Simulation summary

* amorphous SiO2 with 4.1 OH per nm², etch step (*O)2Si(OH)2 + H2O(g) → (*O)Si(OH)3 + *OH (H2O breaking the Si-O back bond, with a neighbouring group of the surface as the proton's relay; once the site has reacted with 1 H2O), at the Si that starts bonded to O at 1.62, O at 1.63, O at 1.63 and O at 1.64 Å, whose 1.64 Å bond breaks, 1.45 nm² cell: r²SCAN+rVV10 (remark: one patch of a glass that a learned potential made; one site of one small amorphous model; the surface is metastable, as it has a lower form) vacuum-referenced highest occupied eigenvalue of the slab prior to the step -7.89 eV, energy of the lowest unoccupied state of the initial slab, referenced to vacuum -1.90 eV, Δμ_⊥ per cell (initial surface → adsorbed products, outward positive) 0.06 e Å